Simulation summary

compound & symmetry & system & theory & remark & interatomic distance of the W-W neighbours stretched most by the load at 45.5% strain in shear [Å] \\
\hline
W & Pm-3n & A15 crystal, shear plane (001), shear direction [110], cell otherwise free to relax & r²SCAN & the structure may change to another form before the highest stress; past the first instability in r2SCAN & 3.410 \\